Computed values

indium zinc oxide (amorphous, 2 In per 1 Zn), In atom (with a share of the trapped electrons; neighbours O at 2.11, 2.17 and 2.18 Å; nearest metal In at 2.99 Å; 1.66 Å from the defect) at an O vacancy (charge 0; the missing O was bonded to 4 In; nearest metals In at 1.7 Å, In at 2.4 Å, In at 2.5 Å, In at 2.8 Å and Zn at 3.7 Å)
functional: r2SCAN
remark: a learned potential made the glass; includes a lasting rearrangement of the glass
change in s-orbital occupation in the atomic sphere relative to the same atom in the defect-free structure: 0.20